First-principles data

HSE06 on r²SCAN geometries gives a Zn atom (bonded to 4 O at 1.94 to 2.10 Å) in amorphous mixed oxide of indium, gallium and zinc in the atomic proportions 1:1:4 (quenched sample no. 5, free of defects) (remark: such values missed their lab check; a learned potential made the glass) a ⁶⁷Zn quadrupolar coupling constant C_Q of 29.9 MHz.

detailed balance with unit sticking on RPBE//rev-vdW-DF2 gives AlH2(CH3) adsorbed on the (10-11) facet of Ni2Al3 with Al as the terminating layer (remark: the same calculation in rev-vdW-DF2 missed its lab check on binding energies) a log10 of the rate constant for desorption in s⁻¹ at 200 °C of -2.7, a log10 of the rate constant for desorption in s⁻¹ at 300 °C of 0.7 and a log10 of the rate constant for desorption in s⁻¹ at 400 °C of 3.1.

HSE06 on r²SCAN geometries gives an O atom (bonded to 2 In and 1 Ga at 1.82 to 2.13 Å) in amorphous In-Ga-Zn oxide (In:Ga:Zn = 2:3:1) (defect-free, quenched sample 6) (remark: such values missed their lab check; a learned potential made the glass) a ¹⁷O QCC (C_Q) of 4.50 MHz.

HSE06 on r²SCAN geometries gives an In atom (neighbours O at 2.10, 2.11, 2.12, 2.13, 2.21 and 2.40 Å; nearest metal Ga at 3.13 Å; 4.81 Å from the defect) at an O vacancy (charge +1; the missing O was bonded to 1 In and 2 Ga; nearest metals Ga at 1.6 Å, In at 1.8 Å, Ga at 2.6 Å, Ga at 3.3 Å and In at 3.4 Å) in amorphous In-Ga-O with In:Ga = 1:2 (remark: not checked against measurements; a learned potential made the glass; this method's Ga and In couplings were 30 to 70% too small in two measured radicals; the isotropic part lacks core polarization; this form is never the stable one in HSE06) a ¹¹⁵In Fermi contact hyperfine coupling of 56.0 MHz, a smallest-magnitude principal value of the ¹¹⁵In hyperfine tensor of 52.9 MHz, a ¹¹⁵In A-tensor principal value (middle by absolute value) of 53.3 MHz and a largest-magnitude principal value of the ¹¹⁵In hyperfine tensor of 61.7 MHz.

HSE06 ΔSCF on HSE06+D3(BJ) geometries gives an S atom (bonded to 3 Mo at 2.35 to 2.37 Å; 3.1 Å from the defect's centre; 1.5 Å into the monolayer MoS2 from the other interface) at an S vacancy (charge -2; spin moment 2 μB; 1.5 Å into the monolayer MoS2 from the interface) in a stack of amorphous HfO2 on single-layer MoS2 (remark: atoms' shifts narrowly missed their lab check; one small model of the interface; the mean of any spin-split line) a defect-induced shift in the S 2p binding energy of the same atom of -0.92 eV.

binary-encounter-Bethe (BEB) theory on Hartree-Fock orbitals with an ωB97M-V threshold predicts that gaseous IrO3 (name: iridium trioxide) (remark: not checked against measurements; its ionization threshold is unsure) has a total electron impact ionisation cross-section at 12 eV of 0.0336 Å².

ωB97M-V/SMD//B3LYP-D4 predicts that the Ge-Ge bond oxidation by aqueous H2SO5 in wet etching of germanium (modeled as a Ge(GeH3)3-GeH3 cluster) (one-step oxidation by 1 molar preassociated etchant with 3 added explicit waters) (remark: this method missed its lab check) has a ΔG of the reactant complex vs. separated reactants (25 °C) of 26.8 kJ/mol and a G_rel of the product complex (25 °C, reference: infinitely separated reactants) of -344.8 kJ/mol.

ωB97M-V//ωB97X-D3(BJ) predicts that gaseous Sc(NEtMe)2 (name: bis(ethylmethylamido)scandium) (remark: not checked against measurements) has an adiabatic electron affinity (AEA) of 0.60 eV.